First-principles data

According to r²SCAN, LaCoN3 (space group C2/m) has a formation energy per atom of -0.61 eV atom⁻¹.
At the r²SCAN+U+rVV10 level, Cs2CoCl5 (space group P4/mmm) shows a formation energy per atom of -1.56 eV atom⁻¹.
At the r²SCAN level, Eu2O2S (space group P-3m1) shows a formation energy per atom of -2.84 eV atom⁻¹.
According to r²SCAN, UNpWB6 (space group Pbam) has a formation energy per atom of -0.57 eV atom⁻¹.